Computed values

r2SCAN gives ordered Hf0.5Ti0.5Au2 [P4/mmm] a unscreened plasma energy of free electrons of 2.78 eV, a least unscreened plasma energy over polarisations of 1.42 eV, a lowest plasmon of 10.85 eV, a sunlight absorbed by an opaque piece of 50 %, a daylight through a 10 nm film of 22 % and a width of hyperbolic range of 0.00 eV.
r2SCAN gives Sc3Ru3SiP2 [P-62m] a reflectance (450 nm) of 47 %, a reflectance (550 nm) of 46 %, a reflectance (633 nm) of 51 % and a reflectance (650 nm) of 51 %.